Computed values

Ga4Pd5La2 (Fmmm, no. 69) was studied in r2SCAN, where its interband part of Im ε(ω) at a photon energy of 0.5 eV equals 80, its interband part of Im ε(ω) at a photon energy of 0.75 eV equals 68, its interband part of Im ε(ω) at a photon energy of 1 eV equals 39, its interband part of Im ε(ω) at a photon energy of 1.25 eV equals 20, its interband part of Im ε(ω) at a photon energy of 1.5 eV equals 18 and its interband part of Im ε(ω) at a photon energy of 2 eV equals 13.